crystal	space group	system	method	total net spin on aluminum atoms [electrons]	total net spin on nitrogen atoms [electrons]	total net spin on oxygen atoms [electrons]
alpha-Al2O3	R-3c	N on O's site next to N on O's site, charge +1, spin 1/2, about C1 symmetry	PBEsol on HSE06 geometries	0.09	0.75	0.16